| compound | symmetry | system | functional | theoretical band gap [eV] | experiment |
|---|---|---|---|---|---|
| sinoite (disilicon dinitride oxide) | - | (010) face, 5.5 Å film | HSE06@PBE | 4.09 | - |
| C3 N2 Nb4 Ta1 | No. 38 | - | DFT-PBE | 0.00 | - |
| Co1 Ni1 | No. 166 | (10-10) face, 4.2 Å film | AM05 | 0.00 | - |
| Cd2 S2 Se1 Zn1 | No. 44 | - | SCAN | 1.56 | - |
| hexagonal Laves phase CaMg2 | - | - | DFT-PBE | 0.00 | - |
| LaYO3 | P3m1 | (11-20) surface, 7.6 Å film | DFT-PBE | 2.90 | - |
| beta-trisilicon tetranitride | No. 176 | - | PBE+D3(BJ) | 4.09 | Si3N4 (amorphous): band gap 5.0 eV (stoichiometric) |
| MgHfN2 | I-42d | (110) surface, 6.9 Å film | DFT-PBE | 1.12 | - |
| AgCrS2 | R3m | (11-20) surface, 3.5 Å film | vdW-DF-cx | 0.00 | - |
| CsCl-type SiCo | - | (110) face, 9.8 Å film | DFT-PBEsol | 0.00 | - |
| tetragonal hafnium dioxide | - | - | HSEsol | 6.21 | HfO2 (monoclinic, P21/c): band gap 5.7 eV |
| CuPt-ordered Ga0.5Al0.5As | - | (11-20) face, 18.0 Å film | HSE06@PBE | 1.50 | - |